First-principles data

formula; symmetry; case; functional; remark; result
ordered Ge1.5Si1.5N4; P-6, hexagonal; substitutional Bi on the Ge site, 1 out of 6; DFT-PBEsol; -; substitution energy 5.08 eV
BrCaPSr(110); P4/mmm, tetragonal; 6.1 Å thick; DFT-PBE; -; calculated energy band gap 1.25 eV
TiGe2O6; C2; (001) surface, 17.6 Å film; MS2; -; CBM depth below vacuum 4.04 eV
ordered In0.5Ga0.5N(11-20); P3m1, trigonal; 5.0 Å thick; DFT-PBEsol; doubtful: it includes the strain energy of another functional's geometry; E_surf 1.53 J/m2
C4CuIrRb4; P-3m1, trigonal; -; MACE-MPA-0 (machine-learned potential); -; E_f 0.10 eV atom⁻¹
sodium manganese dioxide; P2/c, monoclinic; substitutional Mg on the Na site, 1 out of 8; DFT-PBE; -; substitution energy -0.20 eV
Pb5S3Te2; R-3m; (11-20) surface, 8.6 Å film; PET-MAD-S 1.6 (machine-learned potential); -; E_surf 0.25 J/m2
ordered SnSe0.5S1.5; R-3m, rhombohedral; substitutional Te on the S site, 1 out of 12; HSE06@PBE; -; "calculated widest DOS gap near the Fermi level E_F 0.911 eV; calculated gap between the highest occupied and lowest unoccupied levels 0.911 eV"
HfSb2SrTe2; P4mm, tetragonal; neutral antisite Te on the Sb sublattice, 24-atom supercell, referenced to the pure elements; PET-OMat-S (machine-learned potential); -; E_form -0.19 eV
W4GeSi7; Amm2; In substituting for Si (site 1 of 5), 1 in 21; optB88-vdW; doubtful: it includes the strain energy of another functional's geometry; substitution energy 1.86 eV
HfNi2Sb; P63/mmc, hexagonal; substitutional Nb on the Hf site, dopant: Nb, 12.5%; DFT-r2SCAN; -; density of electronic states g(E) within roughly 0.4 eV on either side of the Fermi level 0.547 states/eV per atom
As2Ga3P(100); I-4m2, tetragonal; 6.0 Å thick; DFT-PBEsol; -; ionisation energy 5.16 eV